Computed values

With PBEsol on HSE06 geometries, we obtain for the complex formed by a substitutional Be dopant and a substitutional O dopant in diamond (carbon) (charge +1, spin 1/2, about Cs symmetry, nucleus: C with 4 C at 1.50 to 1.55 Å, 1.5 Å from the atom with the most spin) a ¹³C Fermi contact term a of -5.91 MHz, a ¹³C anisotropic hyperfine parameter b (A∥ = a + 2b) of 1.99 MHz and an atomic spin population (Voronoi partitioning) of 0.010 electrons.
Calculations on the band of the Hf-Cl stretch of Cl bonded to Hf (mixed with the skeletal bend at Ge bonded to four O; the lower in wavenumber of 2 such; one mode per cell) at the reacting site after the step Ge-O-H* + HfCl4 → Ge-O-HfCl3* + HCl (earlier: GeCl4 binds at O-H and loses Cl as HCl, then H2O replaces the grafted group's Cl with OH, releasing HCl (three times)) on hydroxylated (101) face of α-cristobalite SiO2 with 4.9 OH nm⁻² present as single silanols (simulation cell of 1.6 nm²) with DFT-PBEsol (remark: the product may have lower forms) yield an average bond length for the stretching mode of 2.417 Å.